DFT results

When the neutral V(O) defect in CaTeO4 (I4_1/a, #88) (relative to the pure elements, supercell of 24 atoms) is calculated with MACE-MPA-0 (machine-learned potential), the defect formation energy is 1.09 eV.